ordered Ba0.6Sr0.4 [R-3m]; r²SCAN; elastic stiffness constant C11 17.0 GPa; elastic stiffness constant C12 6.7 GPa; elastic stiffness constant C13 2.8 GPa; elastic stiffness constant C33 25.0 GPa; elastic stiffness constant C44 4.9 GPa; elastic stiffness constant C14 -3.9 GPa
Ca2MgAg2 [P4/mbm]; r²SCAN; atomic volume 26 Å³/atom
ScTiAg [P4/nmm]; r²SCAN; number of electrons in occupied 3d states per Sc atom 1.9; occupied Sc 3d band centre relative to E_F -1.29 eV; number of electrons in occupied 3d states per Ti atom 2.9; occupied Ti 3d band centre relative to E_F -1.08 eV; number of electrons in occupied 4d states per Ag atom 9.8; occupied Ag 4d band centre relative to E_F -5.14 eV
Ta4Ni9Cu3 [Pmm2]; r²SCAN; reflectivity for light of wavelength 450 nm 56 %; reflectivity for light of wavelength 550 nm 54 %; reflectivity for light of wavelength 633 nm 54 %; reflectivity for light of wavelength 650 nm 54 %
K2MnF5·H2O [P21/m]; r2SCAN+U; number of electrons in occupied 3p states per K atom 6.0; band center ε_3p − E_VBM of occupied K states -11.47 eV; number of electrons in occupied 3d states per Mn atom 4.8; band center ε_3d − E_VBM of occupied Mn states -3.51 eV; number of electrons in occupied 2p states per O atom 5.1; band center ε_2p − E_VBM of occupied O states -3.76 eV
ZrGaH [Pnma]; r²SCAN; interband imaginary permittivity ε″ at 3 eV 15; interband imaginary permittivity ε″ at 5 eV 10
Rb2HgPuCl6 [P-1]; r2SCAN+rVV10; electron effective mass 16.00 m₀
HfPd6Au5 [Cmmm]; r²SCAN; mean Bader charge on hafnium atoms 1.93 e; mean Bader charge on palladium atoms -0.13 e; mean Bader charge on gold atoms -0.23 e